DFT results

PBEsol ΔSCF on r2SCAN+rVV10 geometries predicts that an O atom (in OH; bonded to H, and to Al and 2 Ru of the surface; one of 2 alike) of reacted H2O2 (split into 2 × OH (on Al and Ru)) on pristine RuAl(110) (coverage 1.00 × 10¹⁴ cm⁻²) (remark: not checked against measurements; other products may be lower) has an O 1s BE shift from O bonded to H and O in H₂O₂ vapor, with the adsorbate-free surface's WF added of -3.80 eV. r2SCAN+rVV10 gives (CH3)2AlCl adsorbed on unterminated Au(111) (molecular adsorbate, areal density 0.86 nm⁻²) (remark: the real surface's reconstruction is left out) an adsorbate net charge from Bader analysis of 0.18 e and a ΔΦ of -0.02 eV. r2SCAN+rVV10 gives wurtzite GaN with Sc on 33.3% of the cation sites (stress-free, one quasi-random Ga32Sc16N48 cell) (remark: this method missed its lab check) an ε_xx^∞ (x ⊥ c) of 5.75 and an electronic dielectric constant along [0001] of 5.92. transition-state theory on ωB97M-V//PBE0-D3(BJ) predicts that the gas-phase reaction SiH2Cl2 + H2O → SiH2Cl(OH) + HCl (remark: not checked against measurements; the barrier from the reactants' complex may be much higher) has a log10(k_obs/s⁻¹) under pseudo-first-order conditions, 100 Pa co-reactant, 200 °C of -3.8, a log10(k_obs/s⁻¹) under pseudo-first-order conditions, 100 Pa co-reactant, 300 °C of -2.7 and a log10(k_obs/s⁻¹) under pseudo-first-order conditions, 100 Pa co-reactant, 400 °C of -1.9. optB88-vdW//rev-vdW-DF2 predicts that the reaction O2* → 2 O* on Ru(0001) precovered with 1.3 chd per nm² (1.59 nm² cell, chd: 1,3-cyclohexadiene) (remark: the same calculation in rev-vdW-DF2 missed its lab check on clean surfaces' barriers; an adsorbed state may be short-lived; the search may have missed a lower arrangement of the layer; the saddle is mainly another motion than the bond's breaking) has a forward barrier E_a,fwd, referenced to the adsorbed reactant of 0.01 eV. PBE0-D3(BJ)//ωB97X-D3(BJ) gives gaseous GeF3Br (name: bromotrifluorogermane) a vertical IP of 12.25 eV. r2SCAN+rVV10 gives HCl-modified wurtzite ZnO(101̄0) (1.5 molecules/nm² adsorbed on the clean surface) (lateral cell area of 1.34 nm²) a mean Bader charge before modification of surface Zn bonded to 1 Cl of the added atoms of 1.24 e, a final-state mean Bader charge of surface zinc bonded to 1 added Cl of 1.26 e, an average initial length of the Zn–O back bonds left unbroken by the modification, for surface Zn atoms that bond to 1 added Cl of 1.888 Å and an average length of the unbroken Zn–O back bonds after surface modification, for surface Zn atoms with 1 added Cl attached of 1.984 Å. r2SCAN+rVV10//rev-vdW-DF2 gives the dissociation step P2* → 2P* on the Si-terminated t-WSi₂(112) surface (remark: not checked against measurements; the surface itself rearranges) a ΔE of reaction with adsorbates at infinite separation of -0.33 eV.